Calculated properties

We ran r2SCAN ΔSCF on r2SCAN+rVV10 geometries on a C atom (bonded to 2 H and 2 C) of intact adsorbed EtCOOH on bare Rh(111) (coverage 1.01 per nm²) (remark: not checked against measurements) and found that its initial-state part of the C 1s shift (relative to C bonded to 2 H and 2 C in gaseous EtCOOH, after adding the adsorbate-free surface's work function) is 1.15 eV.
We ran RPBE ΔSCF on r2SCAN+rVV10 geometries on an O atom (bonded to 3 Ir of the surface) of reacted O3 (split into O2 (on Ir) and O (on Ir)) on uncovered (111) face of iridium (coverage 0.98 per nm²) (remark: not checked against measurements; other products may be lower) and found that its core-level O 1s binding-energy shift (relative to O bonded to O in gaseous O3, after adding the adsorbate-free surface's work function) is -5.93 eV.